First-principles data

r²SCAN predicts that the v_Mg[0] defect in CaMg2MnSe4 (Fmmm) (32-atom cell, from the pure elements) has a defect formation energy of 3.56 eV.

PBEsol gives the v_Cl[0] defect in a sheet of CuC4N2H4Cl2 (26-atom cell, from the pure elements) a defect formation energy of 0.99 eV.

SevenNet-0 (machine-learned potential) gives the v_C[0] defect (next to 1 C) in yttrium dicarbide (YC2) (C2/m) (24-atom cell, Y-rich) a defect formation energy of -0.23 eV.

r²SCAN gives the v_H[0] defect (6-fold site) in Fr2MgH4 (I4/mmm) (35-atom cell, from the pure elements) a defect formation energy of 1.15 eV.

r2SCAN+SOC gives the Kr_i[0] defect in Ba2Ag4BiAs3 (P-4m2) (30-atom cell, from the pure elements) (remark: doubtful: it includes the strain energy of another functional's geometry) a defect formation energy of 3.81 eV.

r²SCAN predicts that the v_Al[0] defect (next to 2 As and 2 P) in In3Al2P3As2 (Imm2) (30-atom cell, from the pure elements) has a defect formation energy of 4.97 eV.

LDA predicts that the Hf_Mg[0] defect (site 1 of 3) in Mg5HfAu6 (P-1) (24-atom cell, from the pure elements) (remark: doubtful: it includes the strain energy of another functional's geometry) has a defect formation energy of 0.39 eV.

r2SCAN+rVV10 predicts that the Mo_i[0] defect in Mo6MnTe6 (C2/m) (26-atom cell, from the pure elements) (remark: not the ground state; doubtful) has a defect formation energy of 2.79 eV.

MACE-MPA-0 (machine-learned potential) gives a neutral Fe vacancy (8-fold site) in Ti3Fe4Ga (P4/mmm) (32-atom cell, from the pure elements) (remark: doubtful: a label or description may not fit the structure that was computed) a defect formation energy of 1.02 eV.

optB88-vdW predicts that the Sn_i[0] defect in cadmium orthostannate (Cd2SnO4) (Pbam) (28-atom cell, from the pure elements) (remark: doubtful: it includes the strain energy of another functional's geometry) has a defect formation energy of 6.47 eV.

LDA gives the v_Ba[0] defect in BaSrAl4 (F-43m) (24-atom cell, from the pure elements) (remark: doubtful: it includes the strain energy of another functional's geometry) a defect formation energy of 2.32 eV.

r2SCAN+SOC predicts that the C_Ge[0] defect (next to 2 C) in Ge2Si3C5 (Imm2) (50-atom cell, from the pure elements) (remark: doubtful: it includes the strain energy of another functional's geometry) has a defect formation energy of 0.22 eV.

LDA gives the v_I[0] defect in Ca2NI (P63/mmc) (32-atom cell, from the pure elements) (remark: doubtful: it includes the strain energy of another functional's geometry) a defect formation energy of 3.96 eV.

PBEsol gives the v_Pd[0] defect (next to 4 Au and 8 Pd) in PtPd6Au (P4/mmm) (32-atom cell, from the pure elements) a defect formation energy of 1.14 eV.

SevenNet-l3i5 (machine-learned potential) gives the v_Se[0] defect (site 7 of 8) in TiSn2PtSe8 (P3m1) (36-atom cell, from the pure elements) (remark: doubtful: it includes the strain energy of another functional's geometry) a defect formation energy of 0.78 eV.

r²SCAN gives the Ru_i[0] defect in TaRu3B (Pm-3m) (40-atom cell, from the pure elements) (remark: doubtful) a defect formation energy of 3.95 eV.

rVV10 gives a neutral S interstitial in Ta3WS7Se (Cm) (36-atom cell, from the pure elements) a defect formation energy of 1.63 eV.

PBEsol predicts that the v_Ti[0] defect in Ti3Nb3Ge2Si (P31m) (27-atom cell, from the pure elements) has a defect formation energy of 1.83 eV.

PET-OMat-S (machine-learned potential) gives a neutral Hf-on-Al antisite (next to 3 Al, 1 Hf and 12 Mn) in HfMn8Al3 (P3m1) (36-atom cell, from the pure elements) a defect formation energy of -0.49 eV.

MACE-MPA-0 (machine-learned potential) predicts that the v_Y[0] defect in Y4Bi3 (I-43d) (28-atom cell, Y-rich) has a defect formation energy of 0.80 eV.

r²SCAN gives the v_Ta[0] defect in TaPd6Al (P4/mmm) (32-atom cell, from the pure elements) a defect formation energy of 2.78 eV.

HSE06 gives the Ta_Al[0] defect in TaCu2Al (P4mm) (32-atom cell, from the pure elements) (remark: doubtful: it includes the strain energy of another functional's geometry) a defect formation energy of 1.12 eV.

PBEsol predicts that the v_K[0] defect in K2Li2HfSe4 (C2/m) (27-atom cell, from the pure elements) has a defect formation energy of 2.91 eV.

MS-B86bl gives a neutral Pt vacancy in Hf2PtSi2 (P4/mbm) (40-atom cell, from the pure elements) (remark: doubtful: it includes the strain energy of another functional's geometry) a defect formation energy of 3.59 eV.